{"compound": "monoclinic ZrO₂", "system": "Si–Si defect pair (Si_Zr–Si_Zr), charge -1, spin 1/2, about C1 symmetry, nucleus: Zr with 7 O at 2.08 to 2.46 Å, with the most spin", "method": "r²SCAN on HSE06 geometries", "remark": "hardly checked against measurements for such a metal; this charge is never the stable one; much of the isotropic part may be the PAW potential's error; the isotropic part is numerically unsure by about 3 MHz; the orbital term is left out, and may be large; the isotropic part lacks core polarization; in a test radical the isotropic part was over 25% off the all-electron value", "isotropic ⁹¹Zr hyperfine coupling a [MHz]": 47.3}
{"compound": "ordered Hf₀.₅Zr₀.₅O₂", "space_group": "Pc, No. 7", "system": "W–vacancy defect pair (W_Hf–Vac_O), polar orthorhombic phase, Hf and Zr in alternate (001) planes, charge -1, spin 1/2, on the O site with 1 Hf and 2 Zr at a mean 2.11 Å, about C1 symmetry, nucleus: Zr with 6 O at 2.02 to 2.27 Å, 3.1 Å from the atom with the most spin", "method": "HSE", "remark": "hardly checked against measurements for such a metal; this charge is never the stable one; the ground state is unsure; the isotropic part is numerically unsure by about 3 MHz; the isotropic part lacks core polarization", "isotropic ⁹¹Zr hyperfine coupling a [MHz]": 3.96}
{"compound": "monoclinic HfO2", "space_group": "P21/c", "system": "Sc on Hf's site next to Zr on Hf's site, charge +1, spin 1, about C1 symmetry, nucleus: Zr with 7 O at 2.04 to 2.28 Å, part of the defect, 4.53 Å from the atom with the most spin", "method": "PBEsol on HSE06 geometries", "remark": "the isotropic part is numerically unsure by about 3 MHz; the isotropic part lacks core polarization", "isotropic ⁹¹Zr hyperfine coupling a [MHz]": 1.36}